Formula & Space group & Method & Result \\
\hline
CaAu3Sn2 & C2/m & r2SCAN & average net Bader charge per Ca atom 1.45 e; average net Bader charge per Au atom -0.73 e; average net Bader charge per Sn atom 0.37 e \\
LaAuZn2 & Cmcm & r2SCAN & average net Bader charge per La atom 1.48 e; average net Bader charge per Au atom -1.24 e; average net Bader charge per Zn atom -0.12 e \\
ZrCuGa & Imm2 & r2SCAN & average net Bader charge per Zr atom 1.49 e; average net Bader charge per Cu atom -0.77 e; average net Bader charge per Ga atom -0.72 e \\
Rb2UTe4 & No. 139 & r2SCAN+rVV10 & average net Bader charge per Rb atom 0.82 e; average net Bader charge per U atom 1.69 e; average net Bader charge per Te atom -0.84 e \\
NaPbF3 & No. 161 & r2SCAN & average net Bader charge per Na atom 0.90 e; average net Bader charge per Pb atom 1.57 e; average net Bader charge per F atom -0.82 e \\
C18H36La2O18S6 & No. 2 & r2SCAN+rVV10 & average net Bader charge per La atom 2.34 e; average net Bader charge per H atom 0.26 e; average net Bader charge per C atom 0.51 e; average net Bader charge per O atom -1.28 e; average net Bader charge per S atom -0.02 e \\
MgAu6Ga & No. 123 & r2SCAN & average net Bader charge per Mg atom 1.65 e; average net Bader charge per Au atom -0.39 e; average net Bader charge per Ga atom 0.67 e \\
SmPN3 & No. 15 & r2SCAN & average net Bader charge per Sm atom 2.07 e; average net Bader charge per P atom 3.57 e; average net Bader charge per N atom -1.88 e \\